DFT results

NO on clean Pt(111), undissociated, 0.94 molecules/nm²
functional: rev-vdW-DF2
shortest N-Pt bond length between adsorbate and surface: 2.07 angstrom